Computed values

[DFT (PBE)] HfW3O8 (P1, No. 1) (remark: doubtful: the cell and its end members may not have kept one structure): mixing energy relative to HfO2 and WO2 in the P21/c structure = 70.30 meV atom⁻¹